DFT results

monoclinic Ag7 Se1 Te3 in Cm, No. 8 by r2SCAN+rVV10 -> calculated E_g (with SOC) 0.00 eV
Cs3ClF2 in P-3m1 by r2SCAN+rVV10 shifted to the HSE06 gap -> n(0) 1.58, high-frequency dielectric constant 2.49, refractive index at 589 nm 1.59, long-wavelength Δn 0.013, optical birefringence at 589 nm 0.014, Abbe value 59
orthorhombic Al2 As6 Ca5 in Pbam, No. 55 by r2SCAN -> conduction-band density-of-states effective mass 0.76 m_e, CB effective density of states at 300 K 1.7e+19 cm^-3, splitting between the lowest and second-lowest conduction bands 0.00 eV, hole effective mass 0.56 m_e, valence band DOS mass 2.4 m_e, N_v at 300 K 9.1e+19 cm^-3
Sr2BiScO6 in P21/c by r2SCAN -> average Bader charge of Sr 1.63 e, average Bader charge of Bi 2.60 e, average Bader charge of Sc 2.10 e, average Bader charge of O -1.33 e
C15H23AlSi in P-1 by HSE06 -> calculated minimum direct band gap 3.50 eV, calculated E_g (with SOC) 3.45 eV
Dy-124 (Ba₂DyCu₄O₈) by r2SCAN (remark: 4f moments left out) -> logarithmic derivative of the magnetic moment with respect to volume 0.19, bulk modulus (K) 112 GPa
tetragonal Ca1 O6 Ta1 W1 in P4₂nm, No. 102 by r2SCAN+U -> mean Bader atomic volume of calcium 11.3 Å3, mean Bader atomic volume of tantalum 9.2 Å3, mean Bader atomic volume of tungsten 9.9 Å3, mean Bader atomic volume of oxygen 13.6 Å3
Sc3Rh4Ge in P4/mmm by r2SCAN -> G-modulus 49.5 GPa, Young's modulus 135 GPa, Poisson's ratio 0.36, density ρ 8.20 g cm⁻³, bulk modulus (K) 166 GPa, universal anisotropy index A^U 0.71
tetragonal Al1 Co2 Mg1 in P4/mmm, No. 123 by r2SCAN -> electric field gradient (EFG) V_zz at magnesium nuclei -0.10 ×10²¹ V/m², Mg-site field-gradient asymmetry parameter 0.00, magnitude of C_Q(Mg) 0.458 MHz, max. NQR freq. (Mg) 0.137 MHz, electric field gradient (EFG) V_zz at cobalt nuclei -2.37 ×10²¹ V/m², Co-site field-gradient asymmetry parameter 0.00
Pd8Bi2Te in C2/m by r2SCAN -> lightness in the CIE L*a*b* color space 79, a* value 1, CIE b* 4, CIELAB chroma 4
tetragonal Ca1 Rh2 Y1 in P4/mmm, No. 123 by r2SCAN -> electric field gradient (EFG) V_zz at calcium nuclei -0.56 ×10²¹ V/m², Ca-site field-gradient asymmetry parameter 0.00, magnitude of C_Q(Ca) 0.554 MHz, max. NQR freq. (Ca) 0.119 MHz, electric field gradient (EFG) V_zz at yttrium nuclei 1.34 ×10²¹ V/m², Y-site field-gradient asymmetry parameter 0.00
triclinic Br4 H2 Mn1 in P-1, No. 2 by r2SCAN+U+rVV10 -> electron effective mass 2.10 m_e
orthorhombic Al1 La2 Pt9 in Cmmm, No. 65 by r2SCAN -> spectral reflectance R(λ) at 450 nm 57 %, spectral reflectance R(λ) at 550 nm 62 %, spectral reflectance R(λ) at 633 nm 63 %, spectral reflectance R(λ) at 650 nm 63 %
o-thulium manganite by r2SCAN+U -> mean combined spin moment of each Mn atom and the polarization it induces 4 Bohr magnetons
Co6RhIr in P-6m2 by r2SCAN -> absolute local spin moment on Co including SOC 2.03 Bohr magnetons, absolute local spin moment on Rh including SOC 0.90 Bohr magnetons, absolute local spin moment on Ir including SOC 0.75 Bohr magnetons, total spin magnetic moment with spin-orbit coupling 13.00 μB per formula unit
Rb2CaUTe4 in P2/m by r2SCAN+rVV10 -> nearest-neighbour U–Te distance 3.04 Å, nearest-neighbour Ca–Te distance 3.18 Å, nearest-neighbour Rb–Te distance 3.57 Å
rhombohedral Dy1 Li4 Tb3 Te8 in R-3m, No. 166 by r2SCAN+rVV10 -> energy spacing of the two uppermost valence bands 0.00 eV
hexagonal Co2 In3 Ti3 in P-62m, No. 189 by r2SCAN -> highest spin moment in any atom-centred sphere 1.27 Bohr magnetons, average spin splitting in the highest 1 eV of occupied states 0.012 eV, mean spin splitting ⟨ΔE_s⟩ of the empty bands (lowest 1 eV) 0.010 eV, max. current spin polarization P_max 0.0 %, stabilization energy of the best altermagnetic state over the best competing magnetic state 27 meV per magnetic atom
cubic Hf1 Mo1 Zn4 in F-43m, No. 216 by r2SCAN -> free-carrier plasma energy without interband screening 2.56 eV, lowest bulk plasmon energy 15.98 eV, solar-weighted absorptance of an optically thick sample 47 %, T_vis of a 10 nm film 23 %, mean ε2 over 800–2500 nm (interband only, no Drude term) 38
C4H8Cd3N6O10S2 in P21/c by r2SCAN+rVV10 -> n(Cd 4d) per atom summed over filled states 10, band center ε_4d − E_VBM of occupied Cd states -5.90 eV, n(C 2p) per atom summed over filled states 2.5, band center ε_2p − E_VBM of occupied C states -4.66 eV, n(O 2p) per atom summed over filled states 5.0, band center ε_2p − E_VBM of occupied O states -2.87 eV
Sc4ZrAl5 in P4/mmm by r2SCAN -> E_form -0.45 eV per atom
tetragonal B1 Ga1 Nb4 in P4/mcc, No. 124 by r2SCAN -> mean ε2 over 800–2500 nm (interband only, no Drude term) 39
cubic Al1 Pt1 Ti2 in F-43m, No. 216 by r2SCAN -> average Bader charge of Ti 1.00 e, average Bader charge of Pt -3.19 e, average Bader charge of Al 1.18 e
monoclinic C₆H₁₂N₂O₆P₂Zn₂ in P2₁/c, No. 14 by r2SCAN -> non-SOC r2SCAN band gap 5.84 eV
monoclinic Cd1 Cl6 K1 Pd1 in C2, No. 5 by r2SCAN+rVV10 -> conduction-band density-of-states effective mass 10 m_e, CB effective density of states at 300 K 8.2e+20 cm^-3, ΔE to next CB (same spin) 0.08 eV, hole effective mass 43 m_e, valence band DOS mass 14 m_e, N_v at 300 K 1.3e+21 cm^-3
rhombohedral Co2 Ir1 Sc4 in R-3m, No. 166 by r2SCAN -> E_form -0.41 eV per atom
triclinic C₁₃H₁₃N₅O in P-1, No. 2 by r2SCAN+rVV10 -> conduction-band density-of-states effective mass 5.2 m_e, CB effective density of states at 300 K 3e+20 cm^-3, splitting between the lowest and second-lowest conduction bands 0.08 eV, hole effective mass 8.2 m_e, valence band DOS mass 8.5 m_e, N_v at 300 K 6.2e+20 cm^-3
monoclinic Bi2 Mo1 S1 in C2/m, No. 12 by r2SCAN+rVV10 -> imaginary part of the interband dielectric function at 0.5 eV 22, imaginary part of the interband dielectric function at 0.75 eV 24, imaginary part of the interband dielectric function at 1 eV 15, imaginary part of the interband dielectric function at 1.25 eV 14, imaginary part of the interband dielectric function at 1.5 eV 21, imaginary part of the interband dielectric function at 2 eV 25
monoclinic Bi9 Sb1 in Cm, No. 8 by r2SCAN+rVV10 (remark: metallic, and in good metals electrons carry most of the heat) -> bulk-to-shear modulus ratio 2.10, longitudinal wave speed c_L 2.45 km s⁻¹, S-wave velocity V_S 1.32 km s⁻¹, mean acoustic wave velocity 1.48 km s⁻¹, Debye characteristic temperature 134 K, κ_min 0.26 W/(m·K)
Hf4CoNi in I422 by r2SCAN -> electric field gradient (EFG) V_zz at hafnium nuclei -16.9 ×10²¹ V/m², Hf-site field-gradient asymmetry parameter 0.96, magnitude of C_Q(Hf) 1376 MHz, max. NQR freq. (Hf) 266 MHz, electric field gradient (EFG) V_zz at cobalt nuclei -1.09 ×10²¹ V/m², Co-site field-gradient asymmetry parameter 0.00
orthorhombic lead diiodate (Pb(IO₃)₂) in Pbcn, No. 60 by r2SCAN+rVV10 -> energy spacing of the two uppermost valence bands 0.00 eV
trigonal Ag5 In2 O6 in P-31m, No. 162 by r2SCAN -> reflectance dip wavelength 400 nm, reflectivity at the bottom of the spectral dip 17 %